First-principles data

crystal & symmetry & experiment & functional & remark & B/G ratio & longitudinal sound velocity [km s⁻¹] & transverse sound velocity [km s⁻¹] & mean acoustic wave velocity [km s⁻¹] & Debye temperature T$_{D}$ [K] & minimum phonon thermal conductivity [W m⁻¹ K⁻¹] \\
\hline
HfNb$_{2}$Si$_{2}$ & P4/mbm & - & DFT (r2SCAN) & metallic, and in good metals electrons carry most of the heat & 1.45 & 6.50 & 3.89 & 4.31 & 505 & 1.2 \\
CePdSn & Pnma & - & DFT (r2SCAN) & metallic, and in good metals electrons carry most of the heat & 2.53 & 3.84 & 1.96 & 2.19 & 227 & 0.52 \\
SrPtV$_{2}$O$_{8}$ & P$\bar{3}$m1 & - & DFT (r2SCAN) & - & 4.07 & 4.82 & 2.07 & 2.34 & 284 & 0.83 \\
Co$_{2}$Ta$_{9}$S$_{6}$ & P$\bar{6}$2m & - & DFT (r2SCAN) & metallic, and in good metals electrons carry most of the heat & 2.30 & 4.53 & 2.38 & 2.66 & 303 & 0.76 \\
SrCaCuO$_{3}$ & C2/m & - & DFT (r2SCAN) & - & 1.79 & 6.40 & 3.62 & 4.03 & 505 & 1.3 \\
Sr$_{2}$SiTe$_{2}$Se$_{2}$ & P2$_{1}$/m & - & r2SCAN+rVV10 & - & 1.86 & 3.48 & 1.95 & 2.17 & 207 & 0.42 \\
HfFe$_{3}$Ge$_{2}$ & P6$_{3}$/mmc & - & DFT (r2SCAN) & metallic, and in good metals electrons carry most of the heat & 2.49 & 4.73 & 2.42 & 2.71 & 332 & 0.90 \\
LiSr$_{3}$SbO$_{6}$ & R$\bar{3}$c & - & DFT (r2SCAN) & - & 1.85 & 5.71 & 3.20 & 3.56 & 439 & 1.2 \\
Sr3Ca2Cu & Immm & - & DFT (r2SCAN) & metallic, and in good metals electrons carry most of the heat & 1.81 & 3.35 & 1.89 & 2.10 & 177 & 0.32 \\
MgFe2SbO6 & P1 & - & r2SCAN+U & - & 2.30 & 7.10 & 3.73 & 4.17 & 561 & 1.7 \\
LuNiGa$_{2}$ & Cmcm & - & DFT (r2SCAN) & metallic, and in good metals electrons carry most of the heat & 1.72 & 4.56 & 2.61 & 2.90 & 342 & 0.85 \\
RbTmO$_{2}$ & R$\bar{3}$m & - & DFT (r2SCAN) & - & 1.66 & 4.85 & 2.80 & 3.11 & 365 & 0.90 \\
Pr$_{4}$V$_{5}$Si$_{4}$O$_{22}$ & P$\bar{1}$ & - & r2SCAN+U & - & 2.05 & 7.28 & 3.96 & 4.42 & 578 & 1.6 \\
HfCoBN & P4/nmm & - & DFT (r2SCAN) & metallic, and in good metals electrons carry most of the heat & 1.85 & 6.57 & 3.68 & 4.10 & 568 & 1.7 \\
RbPdF3 & Pm-3m & - & DFT (r2SCAN) & - & 2.48 & 4.71 & 2.41 & 2.70 & 320 & 0.84 \\
GdWB4 & Pbam & - & DFT (r2SCAN) & - & 1.10 & 7.08 & 4.54 & 4.99 & 673 & 1.8 \\
NaNbS$_{2}$ & P6$_{3}$/mmc & - & DFT (r2SCAN) & - & 1.53 & 6.11 & 3.61 & 4.00 & 456 & 1.1 \\
Ca$_{2}$CuAl & R3m & - & r2SCAN+rVV10 & metallic, and in good metals electrons carry most of the heat & 2.33 & 4.11 & 2.15 & 2.40 & 234 & 0.50 \\
terbium triformate & R3m & - & DFT (r2SCAN) & - & 2.43 & 6.04 & 3.11 & 3.49 & 490 & 1.5 \\
ZrMo2O8 & C2/c & - & DFT (r2SCAN) & - & 2.25 & 5.88 & 3.10 & 3.47 & 439 & 1.2 \\
Y$_{4}$Ir$_{2}$Pd & R$\bar{3}$m & - & DFT (r2SCAN) & metallic, and in good metals electrons carry most of the heat & 2.59 & 4.18 & 2.11 & 2.37 & 248 & 0.58 \\
NiRhSe$_{6}$ & P$\bar{1}$ & - & DFT (r2SCAN) & - & 1.32 & 3.54 & 2.17 & 2.40 & 251 & 0.54 \\
GaSb & R-3m & GaSb (F-43m): longitudinal speed of sound = 4.26 km/s (298 K), transverse speed of sound = 2.52 km/s, Debye temperature = 265 K (bulk value) & r2SCAN+rVV10 & - & 1.64 & 4.19 & 2.43 & 2.69 & 262 & 0.54 \\
rubidium ozonide & P2$_{1}$/c & - & DFT (r2SCAN) & - & 2.03 & 3.20 & 1.75 & 1.95 & 222 & 0.55 \\
Ca$_{5}$As$_{4}$P$_{4}$ & C2/m & - & DFT (r2SCAN) & - & 1.37 & 5.51 & 3.35 & 3.70 & 383 & 0.82 \\
Ti$_{2}$Co$_{2}$Ni$_{2}$GaAl & P$\bar{4}$m2 & - & DFT (r2SCAN) & metallic, and in good metals electrons carry most of the heat & 1.70 & 6.67 & 3.83 & 4.25 & 545 & 1.5 \\
Mg$_{4}$Ir$_{7}$Sb$_{6}$ & Im$\bar{3}$m & - & DFT (r2SCAN) & metallic, and in good metals electrons carry most of the heat & 2.06 & 4.65 & 2.52 & 2.81 & 318 & 0.78 \\
RbNdMo2O8 & Pbcn & - & DFT (r2SCAN) & - & 2.03 & 3.42 & 1.87 & 2.08 & 241 & 0.60 \\
CsCdPO4 & P21 & - & DFT (r2SCAN) & - & 2.27 & 3.28 & 1.73 & 1.93 & 221 & 0.55 \\
Zr6CO2 & P-31m & - & DFT (r2SCAN) & metallic, and in good metals electrons carry most of the heat & 2.44 & 6.18 & 3.18 & 3.56 & 419 & 1.1 \\
Mg2Ni7 & C2/m & - & DFT (r2SCAN) & metallic, and in good metals electrons carry most of the heat & 2.09 & 5.89 & 3.19 & 3.56 & 461 & 1.3 \\
ErHP4O12 & P21/c & - & DFT (r2SCAN) & - & 1.23 & 4.82 & 3.01 & 3.32 & 424 & 1.1 \\